Compound & Symmetry & System & Functional & Remark & Result \\
\hline
amorphous multicomponent oxide with In, Ga and Zn cations in a mole ratio of 2:1:3 & - & O atom (of a hydroxyl; neighbours Zn at 2.01 Å (which has 4 O), Zn at 2.02 Å (4 O), Zn at 2.04 Å (4 O); H at 0.979 Å; 0.98 Å from the defect) at interstitial H (charge +1; as a hydroxyl; nearest metals Zn at 2.5 Å, Zn at 2.5 Å, In at 2.7 Å, Zn at 2.7 Å and In at 3.0 Å) & r2SCAN with a full core hole & such values missed their lab check; a learned potential made the glass & O K-edge XANES onset shift (same atom, with defect minus without) 2.54 eV; ΔE$_{centroid}$ (O K-edge XAS, relative to the same atom without the defect) 0.99 eV \\
Pca2_1 Hf$_{0.5}$Zr$_{0.5}$O$_2$:Si with 6.25% Si on the cation sublattice and 1.56% uncompensated O vacancies on the O sublattice & - & 0 GPa, one Hf$_{15}$Zr$_{15}$Si$_2$O$_{63}$ quasirandom supercell, spatially uniform +P to −P switching, cross-plane oxygen motion through Pbcm & PBEsol & the same calculation in r2SCAN+rVV10 missed its lab check; real films switch at far lower fields & homogeneous-switching coercive field from the path's steepest slope, forward 21.5 MV/cm; intrinsic coercive field from the maximum slope of the switching path, backward 17.4 MV/cm \\
amorphous In-Ga oxide (In:Ga = 1:2) & - & O atom (bonded to 3 Ga; 3.84 Å from the defect) at an O vacancy holding two H (charge +2; as one H on metal and a hydroxyl; the missing O was bonded to 2 Ga; nearest metals Ga at 1.8 Å, Ga at 2.0 Å, Ga at 2.7 Å, In at 3.3 Å and In at 3.5 Å) & r2SCAN & not checked against measurements; a learned potential made the glass; without the cell's charged background, about 0.2 eV higher per unit of positive charge; with the core hole its sign may differ & O 1s binding energy shift in the initial-state approximation, relative to the O mean in the pristine film 0.28 eV; O 1s BE shift (initial state only, same atom, defective minus pristine) 0.01 eV \\
non-crystalline Hf$_2$Si$_2$O$_5$N$_2$ & - & reaction Si-O + HCl → Si-Cl + H-O of one molecule with one Si-O bond, scission of one 1.61 Å bond chosen for its low-lying transition state, with 3 O and 1 N around the attacked silicon and 2 Si subtending 176° at the leaving oxygen & PBE0-D3(BJ) on r2SCAN+rVV10 geometries & a learned potential made the glass & calculated E$_g$ (Γ point, unreacted cell without the molecule) 4.96 eV; calculated Γ-point electronic gap of the cell in the initial state (molecule in place, not yet reacted) 4.98 eV \\
silicon & - & $\mathrm{Fe_{i}}$-$\mathrm{Au_{Si}}$ pair, charge +1, spin 1, about Cs symmetry, nucleus: Fe with 9 Si at 2.42 to 2.86 Å and 1 Au at 2.59 Å, part of the defect and with the most spin & HSE06 & may be spin-contaminated & Voronoi atomic spin population ρ 2.884 electrons; PAW-sphere s spin population of the atom 0.025 electrons; p-orbital spin population in the atom's PAW sphere 0.015 electrons; N$_d$↑ − N$_d$↓ in the atom's PAW sphere 2.818 electrons \\
beta-silicon nitride & - & $\mathrm{V_{N}}$-$\mathrm{C_{Si}}$ pair, on N bonded to 3 Si at 1.73 Å on average, magnetization 1 μB per cell at charge 0 and 0 μB per cell at charge -1, not the lowest-energy form at charge -1 & r2SCAN + one-dimensional multiphonon theory with HSE06 coupling & depends on where the coupling is taken; such values missed their lab check badly, and real capture can be far faster & direct multiphonon-emission cross section for conduction-band electron capture at 300 K, q = 0 1.6e-14 cm² \\
SiO$_2$ on (001) silicon (model 3) & - & Si atom (bonded to 1 H at 1.47 Å and 3 Si at 2.32 to 2.33 Å; bonded to the added H; 2.1 Å into the Si from the interface) at a Si vacancy with added 3 H (charge -1; 3.3 Å into the Si from the interface) in a stack & HSE06 & one small model of the interface & ground-state intrinsic atomic orbital (IAO) charge on the silicon atom -0.01 e \\
gas-phase ion-pair formation e⁻ + Sn(NMe2)4 → Sn(NMe2)3⁻ + NMe2⁺ (rearranged) + e⁻ & - & - & B2GP-PLYP-D3(BJ)//ωB97X-D3(BJ) & not checked against measurements & 0 K thermochemical limit for the reaction 5.91 eV \\
ordered Hf$_{0.5}$Zr$_{0.5}$O$_2$ & Pc, #7 & $\mathrm{Sc_{Hf}}$-$\mathrm{Mg_{Hf}}$ pair, polar orthorhombic phase, alternating Hf/Zr (001) layers, charge state -1 & r2SCAN & such values missed their lab check, which had only other elements & initial-state Zr 3d core-level binding energy shift relative to the pristine crystal for an atom 2.9 Å from the defect center -0.38 eV; initial-state Zr 3d core-level binding energy shift relative to the pristine crystal for an atom 4.7 Å from the defect center -0.23 eV \\
Al$_7$BN$_8$ & Cm, #8 & $\mathrm{Y_{Al}}$, ordered alloy, Wyckoff position 4b, coordinated by 4 N at an average distance of 1.90 Å & r2SCAN with HSE06 band edges & the carriers may be the host's own; a further charge may be stable & minimum stable charge state 0.00 e \\
O vacancy near the interface of amorphous Al$_2$O$_3$ on single-layer MoS$_2$ & - & z = 6.3 Å into a-Al$_2$O$_3$ (z = 0 at interface 2), bonding neighbors: 3 Al & TASK & one site in one model; one charge is only metastable; includes a wider rearrangement of the stack; not converged with the cell's size; a lower structure may be missing; the same calculation in HSE06 missed its lab check & E(+2/0) − E$_v$, 1L-MoS$_2$ 3.19 eV \\
Si(SiH$_3$)(OH)$_2$-H + H2O (aqueous Si–H cleavage, H$_3$PO$_4$-assisted, Si cluster model) & - & 3 additional explicit water molecules, 1 M etchant, associative mechanism & LC-ωPBE-D3(BJ)/SMD//B3LYP-D4 & this method missed its lab check; the change with temperature is unreliable & log10 of the Eyring rate constant per bond (s⁻¹) at 80 °C and 1 M etchant -2.2; log10 of the Eyring rate constant per bond (s⁻¹) at 160 °C and 1 M etchant -1.2 \\